Computed values

crystal	space group	system	theory	result
Fe5Mn3	Im-3m	-	MEAM (force field)	lowest optical phonon at the zone centre (negative if imaginary) 99.74 cm⁻¹
Hg4GeS6	Cc	+1.5% biaxial strain in the (001) plane	PET-OMAD-S+D3(BJ) (machine-learned potential)	volume 22.7 Å³/atom